{"formula": "substitutional beryllium on an palladium site in a-Pd80Si20", "case": "mean over sites", "xc": "PBEsol on r2SCAN geometries", "remark": "not checked against measurements; a learned potential made the glass; sites were chosen for an easy hop of the host's atom", "vacancy-mediated migration barrier into an adjacent Pd vacancy [eV]": 0.55}